Calculated properties

Q: What does rev-vdW-DF2 give for the reaction Al(CH3CH(CH2)CH3)(acac)* → Al(CH3CH(CH2)CH3)* + acac* on Al/Cu-terminated η2-CuAl(001) (axes b < c < a) (acac: acetylacetonate) (remark: this method puts whole depositions too far uphill)?
A: The reaction energy (each species adsorbed separately) is 1.25 eV.

Task: estimate the RPBE//r2SCAN+rVV10 result for the etch step (*N)SiF3 + COF2(g) → *N(COF) + SiF4(g) (COF2 breaking the last Si-N back bond; once the site has reacted with 2 HF; the site also has a dative bond) on β-Si3N4(0001) with 6.0 NH2 and 6.0 NH per nm² (1.50 nm² cell) (remark: not checked against measurements; other bonds change too; the reference surface relaxed to a lower form).
Answer: reaction energy (from the separated reactants to the separated products) -1.32 eV